Simulation summary

When Br adatom on the Si-terminated (110) surface of Mo5Si3 is calculated with RPBE//rev-vdW-DF2 (remark: the same calculation in rev-vdW-DF2 missed its lab check on binding energies), the harmonic Gibbs free energy of adsorption at 10 Pa and 200 °C is -1.89 eV, the harmonic Gibbs free energy of adsorption at 10 Pa and 300 °C is -1.68 eV and the harmonic Gibbs free energy of adsorption at 10 Pa and 400 °C is -1.48 eV.

We ran DFT-r2SCAN on N on O's site in a stack of amorphous Al2O3 between Mo(110) electrodes with 6.2 more O per nm² (1.0 Å from the electrode's outer plane at interface 1, at a site bonded to 1 Al + 3 Mo, 8.9×10¹³ per cm²) (remark: one site in one model; the defect moves or rebonds away from this site) and found that its electron transfer to the electrode from the defect (QTAIM/Bader), number of electrons is -0.17, its distance from the N atom to its nearest bonded neighbour, Al is 1.85 Å and its atoms-in-molecules (AIM) net charge on the nitrogen atom is -1.62 e.

When the reaction PH3(g) + H* → PH2* + H2(g) (exchange with a surface group; the two bonds swap partners) at a surface Si atom on H-covered Si(110) (1.25 nm² cell) is calculated with transition-state theory on RPBE//r2SCAN+rVV10 (remark: not checked against measurements), the log10 of the rate in s⁻¹ per unoccupied site for gas-phase reactant at 1 Torr crossing the barrier at 400 °C is -15.0, the log10 of the rate in s⁻¹ per unoccupied site for gas-phase reactant at 1 Torr crossing the barrier at 600 °C is -10.8, the log10 of the rate in s⁻¹ per unoccupied site for gas-phase reactant at 1 Torr crossing the barrier at 800 °C is -8.1 and the log10 of the rate in s⁻¹ per unoccupied site for gas-phase reactant at 1 Torr crossing the barrier at 1000 °C is -6.2.

When a Mo_i center in rutile SnO2 (P42/mnm, No. 136) is calculated with DFT-HSE06 (remark: a lower state may be missing; less sure for a partly filled d or f shell; the host's gap may be too narrow; the guest may have taken a host atom's site; this method missed its lab check), the E(+5/+3) - E_VBM is 1.25 eV and the E_CBM - E(+5/+3) is 1.61 eV.

When an O atom (bonded to 1 In, 1 Ga and 2 Zn; 2.31 Å from the defect) at an O vacancy (charge 0; the missing O was bonded to 1 In and 2 Ga; nearest metals Ga at 1.4 Å, Ga at 1.5 Å, In at 2.3 Å, In at 3.3 Å and In at 3.7 Å) in amorphous InGaZnO4 quenched at 270 K/ps is calculated with DFT-r2SCAN (remark: not checked against measurements; a learned potential made the glass; includes a lasting rearrangement of the glass; with the core hole its sign may differ), the initial-state O 1s binding energy relative to the average for oxygen in the defect-free film is 0.32 eV and the initial-state contribution to the O 1s binding energy shift, referenced to the same atom with no defect present is 0.25 eV.

We ran LAK on r2SCAN geometries on R3m InGaZnO4 with Al substituted for 4% of the Zn atoms (4.9×10²⁰ cm⁻³) (crystal with Ga and Zn in separate layers, periodic array of neutral dopants, at the undoped r2SCAN lattice, no spin-orbit coupling) (remark: not checked against measurements) and found that its Fermi level position above the CBM is 0.759 eV.

We ran rev-vdW-DF2 on CH3Cl on the Si/Ti-terminated C54 TiSi2(131) surface (a < b < c setting) (remark: this method missed its lab check on binding energies) and found that its harmonic Gibbs free energy of adsorption at 10 Pa and 200 °C is 0.17 eV, its harmonic Gibbs free energy of adsorption at 10 Pa and 300 °C is 0.39 eV and its harmonic Gibbs free energy of adsorption at 10 Pa and 400 °C is 0.61 eV.

When substitutional In at a site 2.2 Å below the W(110) surface is calculated with RPBE on rescaled rev-vdW-DF2 geometries (remark: the same calculation in rev-vdW-DF2 missed its lab check on pure metals), the reaction energy of In-for-W substitution by InH3 gas, with 3/2 H2(g) and solid W as by-products is 0.50 eV and the E_seg (vs. equivalent site 4.4 Å deep, negative when this site is preferred) is 0.17 eV.

When a Ga atom (bonded to 4 O; 3.89 Å from the defect) at interstitial H (charge +1; as a hydroxyl; nearest metals Ga at 2.4 Å, Ga at 2.5 Å, Ga at 2.6 Å, Ga at 2.6 Å and In at 2.7 Å) in amorphous oxide with a metal composition of In:Ga:Zn = 1:4:1 is calculated with DFT-r2SCAN (remark: not checked against measurements; a learned potential made the glass; without the cell's charged background, about 0.2 eV higher per unit of positive charge; with the core hole its sign may differ), the initial-state Ga 1s binding energy relative to the average for gallium in the defect-free film is 0.28 eV and the initial-state contribution to the Ga 1s binding energy shift, referenced to the same atom with no defect present is 0.03 eV.

When bis(ethylcyclopentadienyl)ruthenium adsorbed on a full inhibitor layer of CF3COOH (bound by CF3COOH + NH2* → C2O2F3* + NH3; 3.4 per nm²), less one molecule per cell, on amorphous Si3N4 with 4.3×10¹⁴ cm⁻² NH2 and 4.3×10¹⁴ cm⁻² NH (1.16 nm² cell, gas at 10 Pa) is calculated with transition-state theory on HSE06-D3(BJ)//r2SCAN+rVV10 (remark: not checked against measurements; one patch of a glass that a learned potential made; the slab has a lower form; with estimated vibrations), the log10(θ) at adsorption-desorption equilibrium for the intact molecule, 250 °C, reactions ignored is -7.4.

When WZ GaN(0001) between (0001)-oriented zirconium plates with no voltage across them (8 cation planes thick, hcp Zr strained to fit the film, single domain) is calculated with PBEsol on r2SCAN+rVV10 geometries (remark: the same calculation in r2SCAN+rVV10 missed its lab check; an electrode reconstructed; an interface reacted; includes any change in the interface's bonding), the ΔφBn on switching P from pointing toward the electrode to pointing away from it is -1.17 eV.

We ran DFT (LDA) on perovskite CaTiO3 with 1 La for Ca and 1 Ga for Ti in 8 formula units (one quasi-random cell, stress-free, space group P1, pseudocubic axes a ≤ b ≤ c) (remark: not checked against measurements) and found that its lattice constant a is 3.773 Å, its length of lattice vector b is 3.785 Å, its lattice parameter c is 3.786 Å, its V/Z is 54.06 Å^3, its average bond angle at anions shared by neighboring octahedra is 153.9 deg and its maximum angular distortion of the unit cell from 90° is 1.0 deg.

We ran DFT-r2SCAN on an O atom (bonded to 3 In; 3.70 Å from the defect) at an O vacancy (charge +2; the missing O was bonded to 2 In and 1 Zn; nearest metals In at 1.9 Å, Zn at 2.0 Å, In at 2.2 Å, In at 3.0 Å and In at 3.2 Å) in a-In-Zn-O (cation ratio In:Zn = 5:1) (remark: not checked against measurements; a learned potential made the glass; the structure isn't a minimum in HSE06; without the cell's charged background, about 0.2 eV higher per unit of positive charge; with the core hole its sign may differ) and found that its initial-state O 1s binding energy relative to the average for oxygen in the defect-free film is -0.06 eV and its initial-state contribution to the O 1s binding energy shift, referenced to the same atom with no defect present is 0.28 eV.

We ran RPBE ΔSCF on r2SCAN+rVV10 geometries on a C atom (bonded to 3 H and C; one of 2 alike) of intact adsorbed 3-hexyne on Ru(0001) (clean surface) (coverage 0.99 per nm²) (remark: its lab check passed, but had no case like this) and found that its binding energy Eb of the carbon 1s level with respect to the Fermi energy after calibration to one experimental line is 284.43 eV.

When CF3COOH on amorphous SiO2 with 4.1 OH/nm² (coverage 0.69 per nm², intact) is calculated with r2SCAN+rVV10 (remark: one small patch, and a learned potential made the glass; the surface is metastable, as it has a lower form), the energy cost of deforming the surface to its adsorbed geometry is 0.07 eV, the adsorbate distortion energy is 0.05 eV, the interaction energy of the deformed adsorbate and surface is -1.15 eV and the dispersion component of the adsorption energy from the nonlocal correlation functional is -0.34 eV.

We ran optB88-vdW//rev-vdW-DF2 on the reaction Rh(CH3C(O)CHC(CH2)O)(cod)* → Rh(cod)* + CH3C(O)CHC(CH2)O* on Rh(111) (cod: 1,5-cyclooctadiene) (remark: this method puts whole depositions too far uphill) and found that its reaction energy for separately adsorbed reactants and products is 0.01 eV.

We ran r2SCAN+rVV10 + harmonic transition-state theory on rescaled rev-vdW-DF2 geometries and vibrations on B penetration into stepped Mo(321) (1.8 B atoms/nm², from its most stable site on the surface to that up to 2.15 Å deep) (remark: not checked against measurements) and found that its decimal logarithm of the rate constant k in reciprocal seconds at 200 °C is -12.0, its decimal logarithm of the rate constant k in reciprocal seconds at 300 °C is -7.7 and its decimal logarithm of the rate constant k in reciprocal seconds at 400 °C is -4.7.

When an O atom (bonded to 2 Ga and 1 Zn; 3.18 Å from the defect) at an O vacancy (charge +2; the missing O was bonded to 1 Ga and 3 Zn; nearest metals Zn at 2.0 Å, Zn at 2.3 Å, Zn at 2.5 Å, Ga at 3.2 Å and Ga at 3.2 Å) in a-Ga-Zn-O (cation ratio Ga:Zn = 1:1) is calculated with DFT-r2SCAN (remark: such values missed their lab check; a learned potential made the glass; includes a lasting rearrangement of the glass), the ¹⁷O QCC (C_Q) is 5.55 MHz and the asymmetry ηQ of the quadrupole coupling tensor is 0.18.

When an O atom (neighbours Ga at 1.81 Å (which has 4 O), Ga at 1.87 Å (4 O), Ga at 1.91 Å (4 O); 2.42 Å from the defect) at an O vacancy (charge +2; the missing O was bonded to 2 In and 2 Ga; nearest metals Ga at 2.3 Å, In at 2.3 Å, Ga at 2.6 Å, In at 2.6 Å and In at 3.4 Å) in amorphous oxide with a metal composition of In:Ga:Zn = 4:2:3 is calculated with HSE06 ΔSCF on r2SCAN geometries (remark: not checked against measurements; a learned potential made the glass; without the cell's charged background, about 0.2 eV higher per unit of positive charge), the ΔEB(O 1s) with respect to the pristine-film O average is 1.54 eV.

When gaseous CS (name: carbon monosulfide) is calculated with binary-encounter-Bethe (BEB) theory on Hartree-Fock orbitals with an ωB97M-V threshold (remark: not checked against measurements), the total electron-impact ionization cross section at 12 eV is 0.112 Å², the total electron-impact ionization cross section at 15 eV is 0.991 Å², the total electron-impact ionization cross section at 20 eV is 2.31 Å², the total electron-impact ionization cross section at 30 eV is 3.97 Å², the total electron-impact ionization cross section at 50 eV is 5.17 Å² and the total electron-impact ionization cross section at 70 eV is 5.31 Å².

We ran transition-state theory on r2SCAN+rVV10 (no better than guessing on published processes) on the initial uptake of Hf(NO3)4 after the inhibitor acetic acid (100 Pa; a full layer wherever it stays) on clean (110) surface of tungsten in comparison with amorphous SiO2 bearing 4.1 OH per square nanometer (precursor at 10 Pa) (remark: this method missed its lab check on sticking probabilities; first steps on ideal surfaces, not a film's selectivity; one patch of a glass that a learned potential made; the slab has a lower form; this approach missed its lab check on selectivity; uptake on W(110) is rough) and found that its log10(R_W(110)/R_SiO2) for uptake at 250 °C is 8.7.

We ran r2SCAN+rVV10 on monoclinic (P21/c) Hf0.5Zr0.5O2 with La on 6.25% of the cation sites and Ta on 6.25% of the cation sites (clamped to the polar phase's (001) plane at -2% biaxial strain, in its own lowest orientation, one quasi-random Hf14Zr14La2Ta2O64 cell) and found that its CN_eff(Ta) is 6.3, its average first-shell bond length of Ta is 2.022 Å, its CN_eff(O) is 3.3 and its average first-shell bond length of O is 2.116 Å.

We ran ωB97M-V//ωB97X-D3(BJ) on the gas-phase protolysis Si(CH3)3(N(CH3)2) + HCl → SiCl(CH3)3 + HN(CH3)2 and found that its κ_Eckart (highest TS, 100 °C) is 1, its κ_Eckart (highest TS, 200 °C) is 1, its κ_Eckart (highest TS, 300 °C) is 1 and its κ_Eckart (highest TS, 400 °C) is 1.

We ran PBE0-D3(BJ)//ωB97X-D3(BJ) on dissociative ionization of gaseous C2H5Cl by electron impact to give CH2Cl + CH3⁺ + 2 e⁻ (parent molecule: chloroethane) and found that its thermodynamic threshold (T = 0 K) is 13.66 eV.

We ran CCSD(T)//ωB97X-D3(BJ) on the gas-phase ion-pair formation e⁻ + SnH2Et → SnHEt⁺ + H⁻ + e⁻ (remark: not checked against measurements) and found that its thermodynamic threshold (T = 0 K) is 9.23 eV.

We ran CCSD(T)//ωB97X-D3(BJ) on dissociative electron attachment to gas-phase MoHF yielding H⁻ and MoF (remark: not checked against measurements) and found that its thermodynamic threshold (T = 0 K) is 1.84 eV.

We ran scalar-relativistic r2SCAN on the isolated neutral Fe–Sb diatomic system (lowest electronic state found) and found that its gap from the lowest to the next electron configuration found with the atoms 0.35 Å apart is 0.25 eV, its gap from the lowest to the next electron configuration found with the atoms 0.45 Å apart is 0.54 eV, its gap from the lowest to the next electron configuration found with the atoms 0.5 Å apart is 0.64 eV, its gap from the lowest to the next electron configuration found with the atoms 0.6 Å apart is 0.16 eV, its gap from the lowest to the next electron configuration found with the atoms 0.8 Å apart is 0.52 eV and its gap from the lowest to the next electron configuration found with the atoms 1 Å apart is 0.19 eV.

We ran rev-vdW-DF2//r2SCAN+rVV10 on H2O adsorbed on a full inhibitor layer of bis(dimethylamino)dimethylsilane (bound by SiMe2(NMe2)2 + H* → SiC4H12N* + C2H7N; 1.7 per nm²) on amorphous HfO2 with 6.7 OH per nm² (1.19 nm² cell) (remark: r2SCAN+rVV10 missed its lab check on layers' densities and losses; one patch of a glass that a learned potential made) and found that its energy of molecular adsorption, with negative values meaning bound is -0.57 eV.

When HfI4 adsorbed on clean TiN(100) (1.16 nm² cell) is calculated with transition-state theory on r2SCAN+rVV10 (remark: not checked against measurements), the kB T² d ln k_des/dT for molecular desorption at 250 °C is 3.81 eV, the log10(ν_des / s⁻¹) for desorption of the intact molecule at 250 °C is 18.5, the log10 of the first-order rate constant for molecular desorption in s⁻¹ at 150 °C is -26.9, the log10 of the first-order rate constant for molecular desorption in s⁻¹ at 250 °C is -18.2, the log10 of the first-order rate constant for molecular desorption in s⁻¹ at 350 °C is -12.3 and the log10 of the first-order rate constant for molecular desorption in s⁻¹ at 450 °C is -8.1.

We ran RPBE on r2SCAN+rVV10 geometries on single V atom on freestanding 1T-SnS2 monolayer with one S vacancy in the top S layer (remark: not checked against measurements; a trap on the path costs more to leave; from below, a trap on the path costs more to leave; assumes that the spin changes freely) and found that its out-of-plane diffusion barrier across the sheet from the top side, from the landing site is 1.11 eV and its bottom-to-top penetration barrier (Eb) from the as-landed adsorbed state is 1.40 eV.

When aqueous Si–O hydrolysis (cluster: SiF3-OSi(OH)3, model for: SiO2, reagent: H2O, assisting species: HF) (3 further explicit waters, etchant at 1 mol/L, associative path) is calculated with LC-ωPBE-D3(BJ)/SMD//B3LYP-D4 (remark: this method missed its lab check), the effective activation Gibbs energy at 25 °C (maximum rise above the lowest preceding minimum, reactants and off-path minima included) is 54.2 kJ/mol and the log10 of the Eyring rate constant per bond (s⁻¹) at 25 °C and 1 M etchant is 3.3.

When the reaction Cl* + H* → HCl(g) (recombinative desorption) at neighbouring atoms of two dimers in one row (Si-Cl and Sn-H) on otherwise H-covered Si(001) with a (2×1) reconstruction (2.36 nm² cell) is calculated with transition-state theory on RPBE//r2SCAN+rVV10 (remark: r2SCAN+rVV10 missed its lab check on barriers; the products lie above the transition state; the saddle may be that of another motion), the log₁₀ of the first-order rate constant for barrier crossing at 400 °C, in s⁻¹ is 0.0, the log₁₀ of the first-order rate constant for barrier crossing at 600 °C, in s⁻¹ is 3.3, the log₁₀ of the first-order rate constant for barrier crossing at 800 °C, in s⁻¹ is 5.4 and the log₁₀ of the first-order rate constant for barrier crossing at 1000 °C, in s⁻¹ is 6.9.